Calculated properties

- Pt$_2$CaNaP$_2$ (#187): PBEsol formation energy from the elements -0.8 eV/atom
- La$_3$Li$_2$O$_6$ (#69): r2SCAN formation energy from the elements -3.0 eV/atom
- NbI2Cl3 (Pmmn): rev-vdW-DF2 formation energy from the elements -1.0 eV/atom
- GaIn$_2$NaF$_6$ (#225): r2SCAN+rVV10 formation energy from the elements -2.5 eV/atom
- Ca$_2$AsI (#166): rev-vdW-DF2 formation energy from the elements -1.5 eV/atom
- KGe$_5$As$_3$P$_4$ (#26): r2SCAN+rVV10 formation energy from the elements -0.1 eV/atom
- Ni3Bi2S2 (C2/m): r2SCAN formation energy from the elements -0.3 eV/atom
- Bi$_2$TlNa (#139): r2SCAN+rVV10 formation energy from the elements -0.2 eV/atom
- MoNbPb$_2$S$_4$ (#187): vdW-DF3-opt2 formation energy from the elements -0.8 eV/atom
- Li$_2$GeBr$_4$ (#42): r2SCAN formation energy from the elements -1.2 eV/atom
- Bi$_2$TeO$_6$ (#14): r2SCAN+D4 formation energy from the elements -1.3 eV/atom
- MgMo2Pt (F-43m): r2SCAN formation energy from the elements 0.0 eV/atom
- TlClO$_2$ (#63): r2SCAN formation energy from the elements -0.2 eV/atom
- CuYBaS$_3$ (#63): r2SCAN+rVV10 formation energy from the elements -2.0 eV/atom
- M-Nb2O5 (I4/mmm): r2SCAN formation energy from the elements -2.9 eV/atom [experimental value: Nb2O5 (phase not stated): formation enthalpy -1899.5 kJ/mol, or -2.8125 eV/atom (powder, 298.15 K)]
- UHfC2 (R-3m): r2SCAN formation energy from the elements -0.7 eV/atom
- NiCoTa$_2$H$_3$ (#8): r2SCAN formation energy from the elements -0.1 eV/atom
- RbNa(BF4)F (P3m1): PBEsol formation energy from the elements -2.9 eV/atom
- antiperovskite La3InO (Pm-3m): r2SCAN formation energy from the elements -1.6 eV/atom
- RbGeH3 (R3m): r2SCAN formation energy from the elements -0.2 eV/atom
- CdK$_2$I$_2$F$_2$ (#139): LDA formation energy from the elements -1.9 eV/atom
- Re3B4C (P-6m2): r2SCAN formation energy from the elements -0.3 eV/atom
- thiospinel Ir$_2$CuS$_4$ (#227): r2SCAN formation energy from the elements -0.5 eV/atom
- Li5NBr2 (Immm): r2SCAN formation energy from the elements -1.1 eV/atom
- Ca$_2$BrF$_2$ (#99): optB86b-vdW formation energy from the elements -3.1 eV/atom
- barium azide (BaN$_6$) (#176): r2SCAN formation energy from the elements -0.2 eV/atom [experimental value: BaN6 (monoclinic, P21/m): formation enthalpy -22.3 kJ/mol (298 K)]
- ordered Hf$_{0.5}$Ti$_{0.5}$Cl$_2$ (#59): r2SCAN+D4 formation energy from the elements -1.9 eV/atom
- Ruddlesden-Popper ZrBa$_2$O$_4$: r2SCAN formation energy from the elements -3.4 eV/atom
- W$_2$Te$_3$O$_{15}$ (#13): r2SCAN formation energy from the elements -1.5 eV/atom
- IrTlBr$_6$ (#148): rev-vdW-DF2 formation energy from the elements -0.3 eV/atom
- CoF2 (P42/mnm): HSE06 formation energy from the elements -2.5 eV/atom [experimental value: formation enthalpy -671.5 kJ/mol (tetragonal, 298 K)]
- Sn$_2$KAs$_2$ (#12): r2SCAN formation energy from the elements -0.4 eV/atom